[r2SCAN meta-GGA] AcIrCoO6 [P312], neutral F interstitial, 27-atom cell (remark: doubtful: the average over energy may be far from the value at the Fermi level itself, and can even change the other way): density of states within about 0.4 eV of the Fermi energy = 0.444 states/eV per atom
[HSE06 hybrid DFT] Ag8CuIn3 [P3m1], neutral point defect V(Ag) (site 6 of 8), supercell of 48 atoms (remark: doubtful: the cells may differ in a second way, such as a distortion that only some of them made, so their differences needn't come from the stated change): density of states within about 0.4 eV of the Fermi energy = 0.256 states/eV per atom
[DFT (PBEsol)] LaLi2NaP2 [P-3m1], (11-20)-oriented surface, 6.4 Å thick layer: electron affinity = 2.98 eV
[r2SCAN meta-GGA] Ga4LaSc2 [Immm], (100)-oriented surface, 10.2 Å thick layer: mean nearest-neighbour (NN) spacing = 2.683 Å, film thickness (nucleus to nucleus) = 8.314 Å, shortest nearest-neighbor distance = 2.435 Å
[DFT (PBEsol)] BiCsGaH [P3m1], (11-20)-oriented surface, 13.6 Å thick layer: film thickness (nucleus to nucleus) = 13.44 Å, shortest nearest-neighbor distance = 1.616 Å
[PET-OMAD-S (machine-learned potential)] PbSn4STe4 [I4/mmm]: G_VRH = 22.25 GPa, Young's modulus (Voigt–Reuss–Hill average) = 57.08 GPa, elastic modulus C11 = 73.17 GPa, elastic modulus C12 = 52.01 GPa, elastic modulus C13 = 4.60 GPa, elastic modulus C33 = 125.1 GPa
[HSEsol] MnPt3 [P63/mmc]: density of states within about 0.2 eV of the Fermi energy = 0.475 states/eV per atom, spin polarisation of the electronic states near the Fermi level = -2.84 %, highest spin magnetic moment among all atomic sites = 4.275 μB; vs expt.: MnPt3 (phase not stated): ordered moment = 3.6 μB (for Mn, 77 K, atomically ordered)
[r2SCAN+rVV10] Al3Ni2Rh [P4/mmm], point defect Li(Ni), sublattice concentration 1/8: energy of substitution = 0.97 eV
[WC] orthorhombic InS [Pnnm] (remark: doubtful: it includes the strain energy of another functional's geometry): E_f = -0.54 eV per atom; vs expt.: formation enthalpy = -133.9 kJ/mol (298 K)
[PET-OMat-S+D3(BJ) (machine-learned potential)] kesterite copper zinc germanium sulfide [I-4], point defect As(Ge), sublattice concentration 1/4: energy of substitution = 1.54 eV
[r2SCAN meta-GGA] FeIn3Pt12 [P4/mmm], neutral point defect Fe(Pt) (site 4 of 5), supercell of 32 atoms: mean outward relaxation of the nearest neighbours around the defect = -0.019 Å, largest displacement magnitude among host-lattice atoms = 0.101 Å
[DFT (PBEsol)] La2O6RuSr [R-3], point defect N(O), sublattice concentration 1/24: net spin magnetisation per cell = 9 μB, highest spin magnetic moment among all atomic sites = 1.353 μB
[HSE12] Mg2C3 [C2/m], Pb substituting for Mg, 6.25% Pb: theoretical largest gap near EF = 2.026 eV, theoretical E_LUMO − E_HOMO = 2.026 eV
[BLYP] Pd2Pt3Zn4 [P-3m1], (11-20)-oriented surface, 8.5 Å thick layer (remark: doubtful: it includes the strain energy of another functional's geometry): surface energy per unit area = 0.91 J/m2
[r2SCAN meta-GGA] PdTaV4 [Cmmm]: E_f = -0.08 eV per atom
[r2SCAN+SOC] Ca2Ga3HfPt4 [P-4m2], neutral point defect Hf(Pt) (site 2 of 3), 30-atom host supercell, chemical potentials taken from the elemental phases (remark: doubtful: it includes the strain energy of another functional's geometry): defect formation enthalpy ΔHf = 1.66 eV
[HSE06 hybrid DFT] Mg6VFeO8 [P4/mmm], neutral Mg vacancy (site 3 of 3), 32-atom cell: net spin magnetisation per cell = 12 μB, highest spin magnetic moment among all atomic sites = 3.671 μB
[DFT-LDA] CuGaZr [Pnma], (100)-oriented surface, 6.5 Å thick layer (remark: doubtful: it includes the strain energy of another functional's geometry): surface energy per unit area = 2.29 J/m2
[DFT (PBEsol)] Sr2BeP2 [Cmc21]: E_f = -0.92 eV per atom
[DFT (PBEsol)] Mg6NiO8 [Fm-3m], neutral O vacancy (6-fold site), 60-atom cell: net spin magnetisation per cell = 2 μB, highest spin magnetic moment among all atomic sites = 0.367 μB
[PET-OMat-S (machine-learned potential)] Cl6Cs2NaTi [Fm-3m]: G_VRH = 11.01 GPa, Young's modulus (Voigt–Reuss–Hill average) = 27.91 GPa, elastic modulus C11 = 35.56 GPa, elastic modulus C12 = 12.16 GPa, elastic modulus C44 = 10.58 GPa, VRH Poisson's ratio = 0.267
[r2SCAN meta-GGA] alpha″-Fe8N, (101)-oriented surface, 4.1 Å thick layer: surface energy per unit area = 2.50 J/m2
[r2SCAN meta-GGA] BiInSn [F-43m], (110)-oriented surface, 10.3 Å thick layer: mean nearest-neighbour (NN) spacing = 3.125 Å, film thickness (nucleus to nucleus) = 7.811 Å, shortest nearest-neighbor distance = 3.084 Å
[r2SCAN meta-GGA] Ca2NiAgC [P4/mmm]: density of states within about 0.4 eV of the Fermi energy = 0.356 states/eV per atom